Calculated properties

[transition-state theory with Eckart tunneling on CCSD(T)//ωB97X-D3(BJ)] homogeneous gas-phase protolytic reaction between MoCl2F3 and HF producing MoClF4 and HCl (remark: the same calculation in ωB97M-V missed its lab check on rates; its basis overbinds saddles with such heavy atoms, so the barrier is probably too low): log10 of the rate constant in cm³ molecule⁻¹ s⁻¹ (100 °C, high-pressure limit) = -14.2, log10 of the rate constant in cm³ molecule⁻¹ s⁻¹ (200 °C, high-pressure limit) = -14.1, log10 of the rate constant in cm³ molecule⁻¹ s⁻¹ (300 °C, high-pressure limit) = -14.0, log10 of the rate constant in cm³ molecule⁻¹ s⁻¹ (400 °C, high-pressure limit) = -13.9
[transition-state theory with Eckart tunneling on r2SCAN-D4//ωB97X-D3(BJ)] vapor-phase ligand metathesis of SiHCl2CH2CH3 with Zn(C2H5)2 giving SiHCl(CH2CH3)2 and Zn(C2H5)Cl (remark: not checked against measurements): log10 of the rate constant in cm³ molecule⁻¹ s⁻¹ (100 °C, high-pressure limit) = -27.6, log10 of the rate constant in cm³ molecule⁻¹ s⁻¹ (200 °C, high-pressure limit) = -25.2, log10 of the rate constant in cm³ molecule⁻¹ s⁻¹ (300 °C, high-pressure limit) = -23.5, log10 of the rate constant in cm³ molecule⁻¹ s⁻¹ (400 °C, high-pressure limit) = -22.4
[transition-state theory with Eckart tunneling on ωB97M-V//ωB97X-D3(BJ)] the gas-phase ligand exchange PtCl2(CO)2 + In(CH3)3 → Pt(CH3)Cl(CO)2 + In(CH3)2Cl (remark: not checked against measurements): log10 of the rate constant in cm³ molecule⁻¹ s⁻¹ (100 °C, high-pressure limit) = -19.6, log10 of the rate constant in cm³ molecule⁻¹ s⁻¹ (200 °C, high-pressure limit) = -18.8, log10 of the rate constant in cm³ molecule⁻¹ s⁻¹ (300 °C, high-pressure limit) = -18.3, log10 of the rate constant in cm³ molecule⁻¹ s⁻¹ (400 °C, high-pressure limit) = -17.9
[transition-state theory with Eckart tunneling on ωB97M-V//ωB97X-D3(BJ)] gas-phase oxidative addition Cu(acac) + N2H4 → Cu(acac)(NH2)2, acac: acetylacetonate (remark: this method missed its lab check on rates; spin-contaminated; may be far slower at low pressure; the pair may be trapped as a complex): log10 of the rate constant in cm³ molecule⁻¹ s⁻¹ (100 °C, high-pressure limit) = -21.4, log10 of the rate constant in cm³ molecule⁻¹ s⁻¹ (200 °C, high-pressure limit) = -19.9, log10 of the rate constant in cm³ molecule⁻¹ s⁻¹ (300 °C, high-pressure limit) = -18.8, log10 of the rate constant in cm³ molecule⁻¹ s⁻¹ (400 °C, high-pressure limit) = -18.1